Simulation summary

Q: What does LAK give for ZrV₂O₆H₂ in P-3m1 (remark: doubtful)?
A: The hole mass (harmonic mean over directions) is 2.304 m_e.

Task: estimate the DFT (PBE) result for HfGeSi₄N₈ in I-4 (remark: doubtful).
Answer: hole mass (harmonic mean over directions) 2.126 m_e

Task: estimate the LAK result for In₂GeSiO₇ in Cm (remark: doubtful).
Answer: hole mass (harmonic mean over directions) 1.984 m_e

Task: estimate the DFT-LDA result for ordered Ga₀.₄Al₀.₆As₀.₄Sb₀.₄P₀.₂ in Cm.
Answer: hole mass (harmonic mean over directions) 0.290 m_e and energy of mixing from Ga2Al3As2Sb3 and Ga2Al3As2P3 in the Cm structure 21.41 meV/atom

Q: What does rev-vdW-DF2 give for ordered GeS₀.₅Te₀.₁₂₅Se₀.₃₇₅ in Cm?
A: The hole mass (harmonic mean over directions) is 0.823 m_e and the energy of mixing from Ge2SSe and Ge2STe in the Pmc21 structure is 5.690 meV/atom.

Q: What does PBE+D3(BJ) give for an atomically thin sheet of ordered In₀.₅Ga₀.₅Te in P6₃mc (2 monolayers)?
A: The hole mass (harmonic mean over directions) is 1.277 m_e.

Q: What does r2SCAN+D3(BJ) give for K₂SeBr₃Cl₃ in R-3m (remark: doubtful)?
A: The hole mass (harmonic mean over directions) is 1.426 m_e.

Task: estimate the PBE+D3(BJ) result for Bi₂InSbS₆ in Cm.
Answer: hole mass (harmonic mean over directions) 0.609 m_e

Task: estimate the DFT (PBEsol) result for HfGeSi2O8 in Pmmm.
Answer: hole mass (harmonic mean over directions) 1.742 m_e

Task: estimate the DFT (PBE) result for In₃Al₂GaZn₃O₁₂ in Cm (remark: doubtful).
Answer: hole mass (harmonic mean over directions) 1.551 m_e

Q: What does DFT (PBE) give for ordered Al₀.₇₅In₀.₂₅P₀.₅As₀.₂₅Sb₀.₂₅ in Pmm2 (remark: doubtful)?
A: The hole mass (harmonic mean over directions) is 0.220 m_e.

Task: estimate the DFT-LDA result for ordered Mg₀.₇₅Zn₀.₂₅I₂ in P-3m1.
Answer: hole mass (harmonic mean over directions) 0.514 m_e, shear modulus (Hill average) 14.76 GPa, Young's modulus (Hill average) 37.77 GPa, elastic constant C11 61.39 GPa, elastic constant C12 20.55 GPa and elastic constant C13 15.39 GPa

Task: estimate the DFT (PBEsol) result for SrBiSbO6 in P312.
Answer: hole mass (harmonic mean over directions) 3.771 m_e, shear modulus (Hill average) 40.87 GPa, Young's modulus (Hill average) 106.1 GPa, highest zone-centre vibration of the computed cell 617.9 cm⁻¹, energy of mixing from SrSb2O6 and SrBi2O6 in the P-31m structure 3.189 meV/atom and Poisson's ratio (Hill average) 0.298

Task: estimate the GFN1-xTB (tight binding) result for B4P3N in P63mc.
Answer: hole mass (harmonic mean over directions) 0.399 m_e, shear modulus (Hill average) 163.8 GPa, Young's modulus (Hill average) 385.2 GPa, elastic constant C11 430.6 GPa, elastic constant C12 97.01 GPa and elastic constant C13 52.88 GPa

Q: What does r2SCAN meta-GGA give for MoAsF in R3m (remark: doubtful)?
A: The hole mass (harmonic mean over directions) is 1.630 m_e.

Task: estimate the r2SCAN meta-GGA result for CsRbPtCl₆ in F-43m.
Answer: hole mass (harmonic mean over directions) 3.484 m_e

Q: What does r2SCAN meta-GGA give for Sc2Ga2SiO8 in C2/m (remark: doubtful)?
A: The hole mass (harmonic mean over directions) is 2.700 m_e.

Q: What does r2SCAN meta-GGA give for YLu₃O₆ in Cm?
A: The hole mass (harmonic mean over directions) is 0.963 m_e, the highest zone-centre vibration of the computed cell is 621.4 cm⁻¹ and the energy of mixing from Y2O3 and Lu2O3 in the P-3m1 structure is 1.812 meV/atom.

Task: estimate the r2SCAN meta-GGA result for Sn9Pb3O16 in C222.
Answer: hole mass (harmonic mean over directions) 0.942 m_e, shear modulus (Hill average) 18.08 GPa, Young's modulus (Hill average) 48.91 GPa, highest zone-centre vibration of the computed cell 596.5 cm⁻¹, energy of mixing from Pb3O4 and Sn3O4 in the P42/mbc structure 187.9 meV/atom and Poisson's ratio (Hill average) 0.353

Q: What does DFT (PBEsol) give for ordered HfSi₀.₇₅Ge₀.₂₅O₄ in P-43m (remark: doubtful)?
A: The hole mass (harmonic mean over directions) is 2.215 m_e.

Task: estimate the r2SCAN meta-GGA result for YZnSiN₃ in Cc (remark: doubtful).
Answer: hole mass (harmonic mean over directions) 1.599 m_e

Task: estimate the r2SCAN meta-GGA result for Al₃PSbAs in Cm.
Answer: hole mass (harmonic mean over directions) 0.273 m_e and energy of mixing from Al3PAs2 and Al3PSb2 in the Cm structure 24.99 meV/atom

Task: estimate the DFT (PBE) result for ordered PbHf₀.₂₅Zr₀.₇₅O₃ in I4mm.
Answer: hole mass (harmonic mean over directions) 0.542 m_e

Q: What does r2SCAN+rVV10 give for an atomically thin sheet of 2H-WTe₂ (1-layer slab)?
A: The hole mass (harmonic mean over directions) is 0.391 m_e.

Task: estimate the DFT (PBEsol) result for Sc2AlGaO6 in R3 (remark: doubtful).
Answer: hole mass (harmonic mean over directions) 2.436 m_e

Q: What does PBE+D3(BJ) give for In₃Al₂GaP₃As₃ in P31m?
A: The hole mass (harmonic mean over directions) is 0.161 m_e and the energy of mixing from InGaPAs and InAlPAs in the P3m1 structure is 0.971 meV/atom.

Task: estimate the DFT (PBEsol) result for Cd3HgTe4 in P-43m.
Answer: hole mass (harmonic mean over directions) 0.074 m_e, highest zone-centre vibration of the computed cell 148.7 cm⁻¹ and energy of mixing from CdTe and HgTe in the F-43m structure 2.745 meV/atom

Task: estimate the r2SCAN meta-GGA result for In3AlAsP2Sb in Ima2.
Answer: hole mass (harmonic mean over directions) 0.140 m_e and energy of mixing from In3AlP3Sb and In3AlAs3Sb in the Amm2 structure 2.268 meV/atom

Task: estimate the r2SCAN+D3(BJ) result for an atomically thin sheet of 1T-HfS₂ in P-3m1 (2 monolayers).
Answer: hole mass (harmonic mean over directions) 0.273 m_e

Q: What does r2SCAN+D4 give for CdMg4ZnSe6 in P3m1?
A: The hole mass (harmonic mean over directions) is 0.540 m_e and the energy of mixing from CdZn5Se6 and CdMg5Se6 in the P3m1 structure is 8.675 meV/atom.

Q: What does r2SCAN meta-GGA give for ordered GaAlSi₀.₇₅Ge₀.₂₅O₅ in P1?
A: The hole mass (harmonic mean over directions) is 2.550 m_e and the energy of mixing from GaAlGeO5 and GaAlSiO5 in the Pc structure is 1.715 meV/atom.

Q: What does PBE+D3(BJ) give for an atomically thin sheet of InTe in P-6m2 (3 monolayers)?
A: The hole mass (harmonic mean over directions) is 0.905 m_e.